orthorhombic ordered Zr₀.₅Ti₀.₅Si [Pmn2₁, #31] | PET-OMAD-S (machine-learned potential) (remark: without LO-TO splitting) | highest Γ-point phonon frequency 427 cm^-1
L12 ScPd₃ [Pm-3m, #221] | DFT (PBE) (remark: without LO-TO splitting) | highest Γ-point phonon frequency 199 cm^-1